Computed values

r2SCAN + T-matrix and Boltzmann transport run on ZnInGaO4 in R3m, Si on In's site, ordered model, charge +1, no free-carrier scattering, 1e20 defects/cm³ (remark: this method missed its lab check on dopants that give free carriers; the defect's scattering is probably a little low; the real, disordered material conducts heat much less well) finished: mean phonon relaxation rate due to defect scattering at 0.5 THz = 0.016 ns⁻¹, mean phonon relaxation rate due to defect scattering at 1 THz = 0.25 ns⁻¹, mean phonon relaxation rate due to defect scattering at 1.5 THz = 1.4 ns⁻¹, mean phonon relaxation rate due to defect scattering at 2 THz = 3.2 ns⁻¹, mean phonon relaxation rate due to defect scattering at 3 THz = 41 ns⁻¹, mean phonon relaxation rate due to defect scattering at 4 THz = 75 ns⁻¹
r2SCAN + T-matrix and Boltzmann transport run on beta-Ga2O3 in C2/m, vacancy on O's site, threefold (two octahedral Ga neighbors) O site, neutral, 1e20 defects/cm³ (remark: this method missed its lab check; a lower structure may have been missed; this charge state may not be the stable one) finished: mean phonon relaxation rate due to defect scattering at 1.5 THz = 190 ns⁻¹, mean phonon relaxation rate due to defect scattering at 2 THz = 26 ns⁻¹, mean phonon relaxation rate due to defect scattering at 3 THz = 20 ns⁻¹, mean phonon relaxation rate due to defect scattering at 4 THz = 47 ns⁻¹, mean phonon relaxation rate due to defect scattering at 6 THz = 53 ns⁻¹
HSE06 (partly with r2SCAN force constants) + T-matrix and Boltzmann transport run on 4H-carborundum, cobalt replacing silicon, 4H, hex. Si site, net charge +1, 1E+20 defects/cc, excl. free-carrier scattering (remark: the same calculation in r2SCAN missed its lab check on dopants that give free carriers; the defect's scattering is probably a little low; from a small supercell, whose images affect the defect strongly) finished: mean phonon relaxation rate due to defect scattering at 2 THz = 0.15 ns⁻¹, mean phonon relaxation rate due to defect scattering at 3 THz = 0.87 ns⁻¹, mean phonon relaxation rate due to defect scattering at 4 THz = 3.7 ns⁻¹, mean phonon relaxation rate due to defect scattering at 6 THz = 94 ns⁻¹, mean phonon relaxation rate due to defect scattering at 8 THz = 120 ns⁻¹, mean phonon relaxation rate due to defect scattering at 12 THz = 79 ns⁻¹
r2SCAN + T-matrix and Boltzmann transport run on gallium monoarsenide (GaAs), boron replacing gallium, defect conc. 1E20/cm³, charge 0 (remark: this method missed its lab check) finished: mean phonon relaxation rate due to defect scattering at 0.5 THz = 0.016 ns⁻¹, mean phonon relaxation rate due to defect scattering at 1 THz = 0.30 ns⁻¹, mean phonon relaxation rate due to defect scattering at 1.5 THz = 2.3 ns⁻¹, mean phonon relaxation rate due to defect scattering at 2 THz = 16 ns⁻¹, mean phonon relaxation rate due to defect scattering at 3 THz = 71 ns⁻¹, mean phonon relaxation rate due to defect scattering at 4 THz = 76 ns⁻¹